First-principles data

DFT-HSE06 run on HfTiMoNi (space group No. 216) (remark: doubtful: it includes the strain energy of another functional's geometry) finished: formation energy from the elements = -0.20 eV/atom
DFT-r2SCAN run on Y4CoNi2Ga (space group No. 25) finished: formation energy from the elements = -0.37 eV/atom
r2SCAN+D3(BJ) run on Ti2AlO5 (space group No. 63) finished: formation energy from the elements = -3.27 eV/atom
vdW-DF3-opt1 run on Ba2Au3Ge (space group Pmm2) (remark: doubtful: it includes the strain energy of another functional's geometry) finished: formation energy from the elements = -0.69 eV/atom
DFT-PBEsol run on Ba5As2 (space group C2/c) finished: formation energy from the elements = -0.76 eV/atom
PET-OMat-S (machine-learned potential) run on HfNiAl (space group No. 189) finished: formation energy from the elements = -0.64 eV/atom
DFT-PBEsol run on Ti3Ir2NiSi3 (space group No. 189) finished: formation energy from the elements = -0.83 eV/atom
MACE-MPA-0+D3(BJ) (machine-learned potential) run on Hf4S7Se (space group Cm) finished: formation energy from the elements = -1.66 eV/atom
AM05 run on SrCaCo4B4 (space group No. 22) (remark: doubtful: it includes the strain energy of another functional's geometry) finished: formation energy from the elements = -0.32 eV/atom
MACE-MPA-0+D3(BJ) (machine-learned potential) run on InGaSTe (space group No. 164) finished: formation energy from the elements = -0.40 eV/atom
DFT-PBEsol run on Ca2Ag (space group No. 139) finished: formation energy from the elements = -0.21 eV/atom
DFT-PBEsol run on LaCuIn (space group No. 189) finished: formation energy from the elements = -0.40 eV/atom
DFT-PBEsol run on YZn2Ga (space group P63/mmc) finished: formation energy from the elements = -0.41 eV/atom
DFT-HSE06 run on CsRbMgCrH6 (space group No. 156) finished: formation energy from the elements = -0.23 eV/atom
DFT-HSE06 run on Sc2BiTe (space group No. 166) (remark: doubtful: it includes the strain energy of another functional's geometry) finished: formation energy from the elements = -1.06 eV/atom
SevenNet-l3i5 (machine-learned potential) run on CsI2Br (cesium bromodiiodide) (space group No. 62) finished: formation energy from the elements = -1.06 eV/atom